cubic boron arsenide [F-43m] ((111) plane strained biaxially by +1.2%) was studied in WC, where its mean electron mass equals 0.30 m_e.